At the Boltzmann equation in r²SCAN level, FeBeGe (space group I4mm) (temperature: 300) shows a r²SCAN-calculated mean κph at 300 K of 17.2 W/m-K, a lattice contribution to the thermal conductivity along the least conducting axis at 300 K, calculated by solving the BTE with the r²SCAN functional of 15.04 W/m-K, a κph anisotropy ratio (max/min, 300 K, r2SCAN-BTE) of 1.21, an average phonon linewidth-to-frequency ratio at 300 K from the Boltzmann transport equation with r2SCAN of 0.87 % and a fraction of the phonon thermal conductivity carried by interband tunneling at 300 K (r2SCAN BTE) of 0.34 %.

At the Boltzmann equation in r²SCAN level, BiRhO3 (space group R3c) (temperature: 300) shows a r²SCAN-calculated mean κph at 300 K of 9.9 W/m-K, a lattice contribution to the thermal conductivity along the least conducting axis at 300 K, calculated by solving the BTE with the r²SCAN functional of 9.69 W/m-K, a κph anisotropy ratio (max/min, 300 K, r2SCAN-BTE) of 1.07, an average phonon linewidth-to-frequency ratio at 300 K from the Boltzmann transport equation with r2SCAN of 1.97 % and a fraction of the phonon thermal conductivity carried by interband tunneling at 300 K (r2SCAN BTE) of 3.09 %.

At the Boltzmann equation in r²SCAN level, KNaLiP7 (space group P-1) (temperature: 300) shows a r²SCAN-calculated mean κph at 300 K of 0.76 W/m-K, a lattice contribution to the thermal conductivity along the least conducting axis at 300 K, calculated by solving the BTE with the r²SCAN functional of 0.61 W/m-K, a κph anisotropy ratio (max/min, 300 K, r2SCAN-BTE) of 1.49, an average phonon linewidth-to-frequency ratio at 300 K from the Boltzmann transport equation with r2SCAN of 4.00 % and a fraction of the phonon thermal conductivity carried by interband tunneling at 300 K (r2SCAN BTE) of 20.00 %.

At the Boltzmann equation in r²SCAN level, HfGeO4 (space group I41/a) (temperature: 300) shows a r²SCAN-calculated mean κph at 300 K of 12.4 W/m-K, a lattice contribution to the thermal conductivity along the least conducting axis at 300 K, calculated by solving the BTE with the r²SCAN functional of 9.65 W/m-K, a κph anisotropy ratio (max/min, 300 K, r2SCAN-BTE) of 1.43, an average phonon linewidth-to-frequency ratio at 300 K from the Boltzmann transport equation with r2SCAN of 1.08 % and a fraction of the phonon thermal conductivity carried by interband tunneling at 300 K (r2SCAN BTE) of 3.01 %.

According to Boltzmann equation in r²SCAN, Cs2Nd2(SeO3)(TeO3)I4 (space group Pm) (temperature: 300) has a r²SCAN-calculated mean κph at 300 K of 0.37 W/m-K, a lattice contribution to the thermal conductivity along the least conducting axis at 300 K, calculated by solving the BTE with the r²SCAN functional of 0.22 W/m-K, a κph anisotropy ratio (max/min, 300 K, r2SCAN-BTE) of 2.10, an average phonon linewidth-to-frequency ratio at 300 K from the Boltzmann transport equation with r2SCAN of 7.00 % and a fraction of the phonon thermal conductivity carried by interband tunneling at 300 K (r2SCAN BTE) of 34.00 %.

At the Boltzmann equation in r²SCAN level, ZnGa2SnP4 (space group I-4) (temperature: 300) shows a r²SCAN-calculated mean κph at 300 K of 48.0 W/m-K, a lattice contribution to the thermal conductivity along the least conducting axis at 300 K, calculated by solving the BTE with the r²SCAN functional of 46.76 W/m-K, a κph anisotropy ratio (max/min, 300 K, r2SCAN-BTE) of 1.04, an average phonon linewidth-to-frequency ratio at 300 K from the Boltzmann transport equation with r2SCAN of 0.46 % and a fraction of the phonon thermal conductivity carried by interband tunneling at 300 K (r2SCAN BTE) of 0.16 %.